DFT results

[GGA-PBEsol] chalcopyrite-type zinc silicon phosphide, -1% axial strain in the [110] direction (remark: doubtful): average high-frequency dielectric constant = 10.84, mean long-wavelength refractive index = 3.293 [expt.: unstrained ZnSiP2 (I-42d): electronic permittivity 9.4 (in the basal plane), refractive index 3.31 (at 600 nm, in the basal plane, 300 K)]
[r²SCAN+D3(BJ)] cubic calcium metasilicate perovskite in Pm-3m: average high-frequency dielectric constant = 3.545, mean long-wavelength refractive index = 1.883, birefringence n∥ − n⊥ relative to the optic axis = 0.000 [expt.: CaSiO3 (amorphous): refractive index 1.628 (at 589 nm); CaSiO3 (wollastonite, P-1): size of the birefringence 0.014 (at 589 nm, gamma minus alpha)]
[GGA-PBEsol] ordered CaLaAgSe0.5S2.5 in Cm (remark: doubtful): average high-frequency dielectric constant = 7.489, mean long-wavelength refractive index = 2.736
[LDA] Mg3ZnO2S2 in Pmm2: average high-frequency dielectric constant = 5.529, mean long-wavelength refractive index = 2.351
[GGA-PBEsol] Sr3BaSbBr5 in Imm2, -2.4% biaxial strain in (010), no Poisson relaxation (remark: doubtful): average high-frequency dielectric constant = 4.606, mean long-wavelength refractive index = 2.146
[r²SCAN+D4] Cs2SiAsP in Ima2: average high-frequency dielectric constant = 5.288, mean long-wavelength refractive index = 2.300
[GGA-PBEsol] In2AlGa3N6 in P1 (remark: doubtful): average high-frequency dielectric constant = 6.613, mean long-wavelength refractive index = 2.572
[GGA-PBEsol] PdCaSb2O6 in R3, lattice fixed to that of CaPdBi2O6 (remark: doubtful): average high-frequency dielectric constant = 7.556, mean long-wavelength refractive index = 2.749
[GGA-PBEsol] BiSbV2O8 in P2, +4.5% biaxial strain in the (100) plane, other dimensions held: average high-frequency dielectric constant = 4.460, mean long-wavelength refractive index = 2.112
[r²SCAN+D3(BJ)] SrBa2O3 in Cmcm: average high-frequency dielectric constant = 4.056, mean long-wavelength refractive index = 2.014
[r²SCAN+D3(BJ)] In4S4TeSe in Imm2, +4.5% shear strain between [010] and [001]: average high-frequency dielectric constant = 4.978, mean long-wavelength refractive index = 2.231
[GGA-PBEsol] NbAlCaSrO6 in F-43m: average high-frequency dielectric constant = 4.660, mean long-wavelength refractive index = 2.159, birefringence n∥ − n⊥ relative to the optic axis = 0.000
[r²SCAN+D3(BJ)-ATM] NbSrF7 in P21/m: average high-frequency dielectric constant = 2.490, mean long-wavelength refractive index = 1.578
[GGA-PBEsol] ThLi2GeSe2S2 in P2/m (remark: doubtful): average high-frequency dielectric constant = 8.582, mean long-wavelength refractive index = 2.930
[EV93] YLiO2 in R-3m: average high-frequency dielectric constant = 3.257, absorption edge at α = 10 μm⁻¹ = 4.964 eV, reflectivity R(λ = 589 nm) = 9.123 %, refractive index at 589 nm = 1.865, imaginary refractive index (589 nm) = 0.000, refractive index at 193 nm = 2.308
[GGA-PBEsol] ordered AlP0.4Sb0.4As0.2 in P1: average high-frequency dielectric constant = 10.33, mean long-wavelength refractive index = 3.214
[GGA-PBEsol] RbCd2BO3BrCl in R3: average high-frequency dielectric constant = 2.649, mean long-wavelength refractive index = 1.627, birefringence n∥ − n⊥ relative to the optic axis = 0.013
[GGA-PBEsol] Pt2ZnBaO6 in Amm2 (remark: doubtful): average high-frequency dielectric constant = 8.376, mean long-wavelength refractive index = 2.894
[GGA-PBEsol] Lu2SSe2 in Immm (remark: doubtful): average high-frequency dielectric constant = 7.891, mean long-wavelength refractive index = 2.809
[GGA-PBEsol] BiNbO5 in P4/n (remark: doubtful): average high-frequency dielectric constant = 7.604, mean long-wavelength refractive index = 2.757
[HLE16] epsilon-bismuth(III) oxide: average high-frequency dielectric constant = 4.460, mean long-wavelength refractive index = 2.112 [expt.: Bi2O3 (P21/c): refractive index 2.45 (at 589 nm)]
[GGA-PBEsol] ordered In0.5Al0.5N in P-4m2, under 6 GPa (remark: doubtful): average high-frequency dielectric constant = 6.165, isotropic average of the lattice thermal conductivity tensor at room temperature = 118.4 W m-1 K-1, κph(300 K) perpendicular to the c axis = 134.0 W m-1 K-1, lattice thermal conductivity parallel to c (300 K) = 87.20 W m-1 K-1, average lattice thermal conductivity of the isotopically pure crystal at room temperature = 119.9 W m-1 K-1, mean long-wavelength refractive index = 2.483
[r²SCAN] ordered Mg0.5Cd0.5I in P63/mmc: average high-frequency dielectric constant = 4.483, mean long-wavelength refractive index = 2.117
[r²SCAN+D3(BJ)] SnCaKRbO4 in P2/m: average high-frequency dielectric constant = 3.409, mean long-wavelength refractive index = 1.847
[GGA-PBEsol] K2NaAg3Sb2 in R-3m (remark: doubtful): average high-frequency dielectric constant = 10.98, mean long-wavelength refractive index = 3.314
[EV93] Al2Zn3S5Se in R3, -1.5% biaxial strain in (0001), no Poisson relaxation: average high-frequency dielectric constant = 5.090, mean long-wavelength refractive index = 2.256, birefringence n∥ − n⊥ relative to the optic axis = 0.029
[GGA-PBEsol] ordered CuAl0.5Ga0.5Te2 in I-4 (remark: doubtful): average high-frequency dielectric constant = 12.21, mean long-wavelength refractive index = 3.494
[r²SCAN] ordered BaZr0.5Ti0.5O3 in Fm-3m: average high-frequency dielectric constant = 5.129, mean long-wavelength refractive index = 2.265, birefringence n∥ − n⊥ relative to the optic axis = 0.000
[r²SCAN+D4] AuKRbP in P21/m (remark: doubtful): average high-frequency dielectric constant = 5.950, mean long-wavelength refractive index = 2.439
[AK13] LuYLiF7 in Amm2: average high-frequency dielectric constant = 1.908, mean long-wavelength refractive index = 1.381
[r²SCAN+D3(BJ)] ordered Cs3Au2Br0.5Cl0.5 in I4/mmm: average high-frequency dielectric constant = 4.256, mean long-wavelength refractive index = 2.063, birefringence n∥ − n⊥ relative to the optic axis = -0.095
[r²SCAN+D3(BJ)-ATM] Al2HfO5 in C2/c: average high-frequency dielectric constant = 3.599, mean long-wavelength refractive index = 1.897